DFT results

[transition-state theory on rev-vdW-DF2//r²SCAN+rVV10] amorphous Al2O3 with 7.2 OH per nm², reaction [C6H6N]* + MoO2Br2 → Br* + [C6H6N]MoO2Br at a full inhibitor layer of aniline (bound by aniline + OH* → C6H6N* + H2O; 4.5 per nm²), 1.11 nm² cell, gas at 10 Pa (remark: not checked against measurements; from a constrained structure, not a true saddle; one patch of a glass that a learned potential made; the slab has a lower form; the top may be a constrained point on the way into the layer; with estimated vibrations): log10 of the net rate per site in s⁻¹ at 250 °C, ignoring competing reactions = -16.3, log10 of the net rate per site in s⁻¹ at 400 °C, ignoring competing reactions = -12.9, log10 of the net rate per site in s⁻¹ at 550 °C, ignoring competing reactions = -10.7
[transition-state theory on r²SCAN+rVV10] clean W(110), reaction [C2H5O]* + Mo(PhEt)2 → [C2H5O]Mo(PhEt)* + PhEt (Mo(PhEt)2 = bis(ethylbenzene)molybdenum) at a full inhibitor layer of ethanol (bound by EtOH → C2H5O* + ½ H2; 6.7 per nm²), supercell area 1.48 nm², p_gas = 10 Pa (remark: not checked against measurements; from a constrained structure, not a true saddle; its electronic state is in doubt; the final products' energy is unknown; with estimated vibrations): log10 of the net rate per site in s⁻¹ at 150 °C, ignoring competing reactions = -61.0, log10 of the net rate per site in s⁻¹ at 250 °C, ignoring competing reactions = -49.9, log10 of the net rate per site in s⁻¹ at 350 °C, ignoring competing reactions = -42.4
[transition-state theory on ωB97M-V//r²SCAN+rVV10] non-crystalline Si3N4 with 4.3 surface NH2 and 4.3 surface NH per square nanometer, reaction N-H* + ZrCl4 → N-ZrCl3* + HCl, supercell area 1.16 nm², p_gas = 10 Pa (remark: r2SCAN+rVV10 missed its lab check on sticking probabilities; an unconfirmed saddle; its edge-sharing tetrahedra may be unusually reactive; one patch of a glass that a learned potential made; the slab has a lower form; with estimated vibrations): log10 of the net rate per site in s⁻¹ at 150 °C, ignoring competing reactions = -2.6, log10 of the net rate per site in s⁻¹ at 250 °C, ignoring competing reactions = 0.3, log10 of the net rate per site in s⁻¹ at 350 °C, ignoring competing reactions = 2.3, log10 of the net rate per site in s⁻¹ at 450 °C, ignoring competing reactions = 3.5
[transition-state theory on HSE06-D3(BJ)//r²SCAN+rVV10] methylated amorphous SiO2 (a model of SiOCH), with 2.8 Si-CH3 and 1.4 OH per nm², reaction O-H* + Ru(EtCp)2 → O-Ru(EtCp)* + EtCpH (Ru(EtCp)2 = bis(ethylcyclopentadienyl)ruthenium) at a full inhibitor layer of butylphosphonic acid (bound by BuPO3H2 + OH* → PC4H10O3* + H2O; 0.7 per nm²), 1.45 nm² cell, gas at 10 Pa (remark: not checked against measurements; one patch of a glass that a learned potential made; the slab may have a lower form; with estimated vibrations): log10 of the net rate per site in s⁻¹ at 150 °C, ignoring competing reactions = -24.0, log10 of the net rate per site in s⁻¹ at 250 °C, ignoring competing reactions = -18.9, log10 of the net rate per site in s⁻¹ at 350 °C, ignoring competing reactions = -15.9